Simulation summary

| formula | space group | case | method | remark | result |
|---|---|---|---|---|---|
| bare monoclinic ZrO2(-111) | - | ordered monolayer of the thiol C10H5F17S (R-SH → RS* + H*, R = 1H,1H,2H,2H-perfluorodecyl, H* on a surface anion) | rev-vdW-DF2 | not checked against measurements; a small difference, which magnifies errors; at one density or more, protons moved, so the layer isn't quite the equation's product | differential reaction energy per molecule from 2.25 to 3.38 molecules/nm² (negative = favorable) -1.4 eV |
| PF₃-covered Ir(111) | - | 1.03 nm² cell | rev-vdW-DF2 | - | work function at a coverage of 1.0 per nm² 5.66 eV; Bader net charge per adsorbed species (mean) at 1.0/nm² 0.16 e; work function at a coverage of 1.9 per nm² 5.60 eV; Bader net charge per adsorbed species (mean) at 1.9/nm² 0.15 e; work function at a coverage of 2.9 per nm² 5.55 eV; Bader net charge per adsorbed species (mean) at 2.9/nm² 0.15 e |
| amorphous InGaZnO₄ (a-InGaZnO₄) | - | In atom (neighbours O at 2.16, 2.17, 2.19, 2.20, 2.29 and 2.33 Å; nearest metal Zn at 3.04 Å; 5.35 Å from the defect) at an O vacancy (charge +1; the missing O was bonded to 2 In and 1 Zn; nearest metals In at 1.9 Å, In at 1.9 Å, Zn at 2.9 Å, Zn at 3.4 Å and Ga at 3.6 Å) | LAK on r²SCAN geometries | not checked against measurements; a learned potential made the glass; the isotropic part lacks core polarization; this form is never the stable one in HSE06 | Fermi contact term for ¹¹⁵In 14.0 MHz; principal ¹¹⁵In hyperfine coupling constant of least magnitude 13.0 MHz; intermediate-magnitude principal value of the ¹¹⁵In hyperfine tensor 13.2 MHz; ¹¹⁵In A-tensor principal value (largest by absolute value) 16.0 MHz |
| amorphous In-Ga-Zn oxide (In:Ga:Zn = 4:2:3) | - | O atom (bonded to 2 In, 1 Ga and 1 Zn; 3.27 Å from the defect) at interstitial H (charge +1; as a hydroxyl; nearest metals Zn at 2.3 Å, Zn at 2.6 Å, Zn at 2.7 Å, In at 2.8 Å and In at 2.8 Å) | LAK on r²SCAN geometries | such values missed their lab check; a learned potential made the glass | nuclear quadrupole coupling constant C_Q of ¹⁷O 2.63 MHz |
| zincblende Si₀.₅Ge₀.₅ | - | V_{Si}, an ordered alloy, in its lowest form at each charge | DD-r²SCAN | the spin is unsure; not checked against measurements | ε(−/0) − Ev 0.38 eV; pressure coefficient of the (0/-1) transition level relative to the valence band maximum 31 meV/GPa; pressure coefficient of EC − ε(0/-1) -47 meV/GPa |
| amorphous SiO₂ with a surface OH density of 4.1 nm⁻² | - | band of the symmetric C-H stretch of CH3 bonded to Si (3 modes per cell) at the reacting site after the step O-H* + SiMe3Cl → O-SiMe3* + HCl, 1.5 nm² cell | rev-vdW-DF2 | such values missed their lab check in r2SCAN+rVV10; one small patch, and a learned potential made the glass; the product may have lower forms | intensity-weighted band center in the harmonic approximation 2919 cm-1 |
| clean SnO₂(110) (rutile) | - | reaction Sn* + 2 Al(CH3)3(g) → [2 Al in Sn's place, with 2 CH3 adsorbed]* + Sn(CH3)4(g) at a top Sn atom (originally bonded to 5 O), 1.29 nm² cell | RPBE//r²SCAN+rVV10 | not checked against measurements; a state may be metastable; sensitive to the slab's thickness | energy of reaction for the conversion -6.31 eV |
| LuPd2Sn | Fm-3m | r2SCAN structure | r²SCAN + Boltzmann transport with a constant mean free path | this method missed its lab check | apparent carrier concentration from the magnitude of the mean Hall coefficient at 295 K 1.82 ×10²² cm⁻³; Hall mobility at 295 K normalized to a 1 nm mean free path 2.48 cm² V⁻¹ s⁻¹ |
| MeOH adsorbed on hydroxylated α-Al2O3(0001), with 15.3 bridging OH per nm² | - | coverage 0.73 per nm², intact | RPA+rSE@PBEsol//r²SCAN+rVV10 | not checked against measurements | E_slab+ads − E_slab − E_ads,free -0.67 eV |
| gas-phase ion-pair formation e⁻ + Rh(C5Me5)(CO)2 → Rh(C5Me5)(CO)⁻ + CO⁺ + e⁻ | - | - | B2GP-PLYP-D3(BJ)//ωB97X-D3(BJ) | not checked against measurements | thermochemical onset at 0 K 15.19 eV |
| wz-AlN | - | (0001) film at -2% biaxial strain | DFT (LDA) | the same calculation in r2SCAN+rVV10 missed its lab check | electromechanical coupling factor kt² 4.6 % |
| 180° (010) wall between ferroelectric domains of Pca21 orthorhombic Zr₀.₉₈₂Si₀.₀₁₈O₂ | - | with the tetragonal pattern reversed and the polar layers in register, which is locally Pbca, one random arrangement of 168 sites | HSE06 on r²SCAN+rVV10 geometries | not checked against measurements | domain-wall energy 12 mJ/m² |
| the gas-phase addition Nb((CH3)3CN)(N(CH3)2)3 + SiH4 → NbH(SiH3NC(CH3)3)(N(CH3)2)3 | - | - | ωB97X-D3(BJ) | - | Nb Hirshfeld charge (first reactant) 0.78 e; Si–H bond length (reacting bond, second reactant) 1.48 Å; Mayer bond order of the second reactant's reacting silicon–hydrogen bond 0.96; Hirshfeld charge of the silicon atom in the second reactant 0.29 e |
| gaseous WSCl | - | name: chlorosulfidotungsten | r²SCAN-D4//ωB97X-D3(BJ) | not checked against measurements | vertical ionization potential 8.91 eV; AIE 8.21 eV; vertical electron affinity (VEA) 1.62 eV |
| polar orthorhombic (Pca21) ZrO2 with Ti on 6.25% of the cation sites | - | (111) film at +1% biaxial strain, one quasi-random Zr30Ti2O64 cell | DFT-r2SCAN | not checked against measurements | a-axis lattice constant 5.323 Å; cell parameter b 5.067 Å; c-axis lattice constant 5.094 Å |
| gas-phase CHF₂CF₂CH₂F fragmenting into CHF₂CF₂CHF and atomic hydrogen | - | parent molecule: 1,1,2,2,3-pentafluoropropane | r²SCAN-D4//ωB97X-D3(BJ) | not checked against measurements | bond cleavage energy at 0 K 4.04 eV |
| surface reaction CoH(PF₃)₂_ads → CoH(PF₃)_ads + PF₃_ads over Co(0001) | - | - | optB88-vdW//rev-vdW-DF2 | the same calculation in rev-vdW-DF2 missed its lab check; an earlier saddle may be higher; the saddle is mainly another motion than the bond's breaking | activation barrier relative to the adsorbed reactant 0.43 eV |
| gaseous FeCp(SiH3)(CO)2 | - | name: dicarbonyl(cyclopentadienyl)(silyl)iron | ωB97X-D3(BJ) | - | shortest distance from the central iron atom to a ligand carbon atom 1.759 Å; longest centre–ligand distance r_max(Fe–C) 2.095 Å; Fe–Si interatomic distance 2.264 Å; angle subtended at Fe by two C atoms 95 °; C–Fe–Cp bond angle 129 °; C–Fe–Si angle 85 ° |
| Al | Fm-3m | Ag on Al's site | PBEsol + defect scattering theory | - | specific residual resistivity (dilute limit) 1.14 μΩ cm per at.% |
| clean (110) facet of Mo | - | reaction [C4H7O]* + Mo(NtBu)2(NMe2)2 → NMe2* + [C4H7O]Mo(NtBu)2(NMe2)* (Mo(NtBu)2(NMe2)2 = bis(tert-butylimido)bis(dimethylamido)molybdenum) at a full inhibitor layer of butanal (bound by butanal → C4H7O* + ½ H2; 5.9 per nm²), 1.54 nm² cell, gas at 10 Pa | transition-state theory on r²SCAN+rVV10 | not checked against measurements; a structure isn't fully relaxed; from a constrained structure, not a true saddle; with estimated vibrations | log10 of the pre-exponential factor for the reaction from the adsorbed state in s⁻¹ at 250 °C 9.5; log10[k(250 °C)/s⁻¹] for the adsorbed precursor state reacting -48.9 |
| gallium nitride | - | Hᵢ-Li_{Ga} pair, charge -1, C3v symmetry, local vibrational mode: the 5th highest of 6, 2-fold degenerate, in a phonon gap | DFT-r2SCAN | its lab check passed, but had no case like this | harmonic frequency shift on replacing the defect's hydrogen with deuterium -7.9 cm-1; ratio of harmonic wavenumbers before and after replacing the H atom in the defect with deuterium 1.020 |
| Ni(111) surface step *Ni(acac)2 + *O → *Ni(CH₃C(O)CHC(CH₂)O)(acac) + *OH | - | acac: acetylacetonate | r²SCAN+rVV10//rev-vdW-DF2 | this method puts whole depositions too far uphill; its magnetic state may differ from rev-vdW-DF2's | reaction energy with each species adsorbed separately -0.58 eV |
| Ge(111) covered by 1 ML Cl (one per top Ge atom) | - | etch step Cl2(g) → Cl (near the surface, with no covalent bond to it) + Cl (on its neighbour Ge), with the surface's Ge-Ge parted (the first reaction of Cl2 near the Ge-Ge back bond of (*Ge)3GeCl), 1.25 nm² cell | r²SCAN+rVV10 | its electronic state is in doubt | ZPE correction to Ea (from the adsorbed state) -0.02 eV; ZPE correction to ETS (referenced to separated reactants) -0.01 eV; ZPVE correction to ΔE_rxn (product relative to separated reactants) 0.00 eV |
| free pair of neutral copper and yttrium atoms | - | lowest electronic state found, head-on collision, by centre-of-mass energy | scalar-relativistic r²SCAN | not checked against measurements | minimum internuclear distance at a collision energy of 1000 eV 0.602 Å; minimum internuclear distance at a collision energy of 3000 eV 0.420 Å |
| dissociative ionization of gas-phase CFClBrI by electron impact to give CFBrI⁺ + Cl + 2e⁻ | - | - | PBE0-D3(BJ)//ωB97X-D3(BJ) | - | thermochemical onset at 0 K 10.91 eV |
| aqueous cleavage of the Ti-N bond of Ti(OH)3-NHTi(OH)3 (a cluster model of the oxidised surface of a nitride of Ti) by NH2OH (by its O) | - | 3 further explicit waters, etchant at 1 mol/L, a path on which the metal first binds the new group | PBE0-D3(BJ)/SMD//B3LYP-D4 | this method missed its lab check; no saddle was found, so a constrained structure stands in for it; includes the metal's uptake of water; the metal may hold too few waters; forms with a further bridge, which can be much lower, were left out | free energy at 25 °C of the third activated complex (cleavage of the Ti-N bond) with the separated reactants taken as zero -3.8 kJ/mol |
| nickel monosilicide | Pnma, orthorhombic | Ni_Si-V_Si pair | r²SCAN + transition-state theory with r²SCAN vibrations | this method missed its lab check on diffusion in compounds; its lowest form is Ni vacancy plus 2 × Ni on Si's site; a lower path may exist; uses lower magnetic states in which it wasn't relaxed | log10(D_defect,c / cm² s⁻¹) at 300 °C -15.6 |
| 180° (010) wall between ferroelectric domains of Pca21 orthorhombic HfO₂ | - | with the tetragonal pattern reversed and the polar layers shifted by half a cell, strained across the polar axis by 0% along a and -3% along b | r²SCAN+rVV10 | not checked against measurements | theoretical band gap Eg (of a single domain, on the supercell's k-mesh) 4.93 eV; theoretical band gap Eg (with the walls, on the supercell's k-mesh) 4.08 eV; valence-band edge shift with respect to the single domain 0.59 eV; conduction band edge relative to a single domain's -0.26 eV |
| a single Mo adatom on a free monolayer of MoS2, with one top S in 16 missing | - | unreacted with the surface | rev-vdW-DF2 | the same calculation in r2SCAN+rVV10 missed its lab check | −E_ads, relative to the free atom (positive for stable adsorption) 4.23 eV |
| bond cleavage in adsorbed CH₃CH yielding CH₂CH* + H* on the Mo/Si termination of tetragonal MoSi₂(110) | - | - | RPBE//rev-vdW-DF2 | not checked against measurements | reaction energy with each species adsorbed separately 0.28 eV |
| a-In–Ga–Zn–O with cation ratio In:Ga:Zn = 3:1:1 | - | O atom (bonded to 1 In and 2 Zn at 1.90 to 2.11 Å), defect-free, quenched sample 3 | r²SCAN with semicore states | such values missed their lab check; a learned potential made the glass | nuclear quadrupole coupling constant C_Q of ¹⁷O 3.20 MHz |
| Si₃H₈ adsorbed on the Si/Ti-terminated Ti₅Si₃(0001) surface | - | - | RPBE//rev-vdW-DF2 | the same calculation in rev-vdW-DF2 missed its lab check; its magnetic state may differ from rev-vdW-DF2's; the program warned about an electronic state | chemisorption or physisorption energy (negative if bound) -1.47 eV; formation energy with SiH₄(g) and H₂(g) as reference states -1.27 eV |